{"compound": "PuCl3", "space_group": "P63/m", "system": "neutral interstitial He, 24-atom supercell", "method": "LDA+U", "net spin moment of the cell [μB]": 30, "largest spin moment on one atom [μB]": 4.722}
{"compound": "MgCN2", "space_group": "R-3m", "system": "Ga incorporated on the Mg sublattice, 6.25% Ga-doped", "method": "DFT-LDA", "net spin moment of the cell [μB]": 0.924, "largest spin moment on one atom [μB]": 0.442}
{"compound": "CaCl2-type PtO2", "system": "Al incorporated on the Pt sublattice, 1/8 substitution", "method": "DFT-LDA", "remark": "doubtful", "net spin moment of the cell [μB]": 0.002, "largest spin moment on one atom [μB]": 0.000}
{"compound": "RuI3", "space_group": "P63/mcm", "system": "Fe incorporated on the Ru sublattice, 1/6 substitution", "method": "HISS", "net spin moment of the cell [μB]": 6, "largest spin moment on one atom [μB]": 3.975}
{"compound": "SiC", "system": "P substituting for Si in a sheet, 4.17% P", "method": "r2SCAN meta-GGA", "net spin moment of the cell [μB]": 1, "largest spin moment on one atom [μB]": 0.153}
{"compound": "BaNiSe2O8", "space_group": "R-3", "system": "neutral O vacancy (3-fold site), 36-atom supercell", "method": "DFT (PBEsol)", "net spin moment of the cell [μB]": 6, "largest spin moment on one atom [μB]": 1.577}
{"compound": "LiMnSb", "space_group": "P4/nmm", "system": "neutral Sb vacancy, 24-atom supercell", "method": "r2SCAN meta-GGA", "remark": "doubtful", "net spin moment of the cell [μB]": 0.333, "largest spin moment on one atom [μB]": 4.477}
{"compound": "Cd7Se6Te", "space_group": "I-4m2", "system": "Cl incorporated on the Se sublattice (site 2 of 3), 1/12 substitution", "method": "DFT (PBEsol)", "remark": "doubtful: the moment doesn't fit the electron count, so bands are partly filled on this k-mesh", "net spin moment of the cell [μB]": 0.554, "largest spin moment on one atom [μB]": 0.025}
{"compound": "ordered In0.875Al0.125N", "space_group": "P3m1", "system": "neutral N vacancy (site 1 of 8), 48-atom supercell", "method": "MS-PBEl", "remark": "doubtful: the moment doesn't fit the electron count, so bands are partly filled on this k-mesh", "net spin moment of the cell [μB]": 0.750, "largest spin moment on one atom [μB]": 0.068}
{"compound": "B-type Sc2O3", "system": "Ru incorporated on the Sc sublattice (site 2 of 3), 1/12 substitution", "method": "r²SCAN+D3(BJ)", "net spin moment of the cell [μB]": 1, "largest spin moment on one atom [μB]": 0.721}
{"compound": "delafossite CuGaO2", "system": "Mo incorporated on the Cu sublattice, 14.3% Mo-doped", "method": "DFT (PBEsol)", "net spin moment of the cell [μB]": 4.916}
{"compound": "Mg2Ag4Ga2OF13", "space_group": "Pm", "system": "dopant pair: middle", "method": "r²SCAN+rVV10", "net spin moment of the cell [μB]": 2, "largest spin moment on one atom [μB]": 0.437, "interaction energy of the pair (negative for attraction) [eV]": -0.082}
{"compound": "InAl2P3", "space_group": "R3", "system": "neutral P vacancy (site 3 of 4), 48-atom cell", "method": "vdW-DF2", "net spin moment of the cell [μB]": 0.996, "largest spin moment on one atom [μB]": 0.047}
{"compound": "GaAl6As7", "space_group": "I-4m2", "system": "neutral Al-on-As antisite (site 1 of 4), 28-atom cell", "method": "DFT (PBEsol)", "remark": "doubtful", "net spin moment of the cell [μB]": 0.484, "largest spin moment on one atom [μB]": 0.072}
{"compound": "Co4NiSi5", "space_group": "P4/m", "system": "neutral Si-on-Co antisite defect, 30-atom supercell", "method": "HSE06 hybrid DFT", "remark": "doubtful", "net spin moment of the cell [μB]": 5.336}
{"compound": "rock-salt PbTe", "space_group": "Fm-3m", "system": "Pt substituting for Pb, 1 in 16", "method": "r²SCAN+rVV10", "remark": "doubtful", "net spin moment of the cell [μB]": 0.500, "largest spin moment on one atom [μB]": 0.146}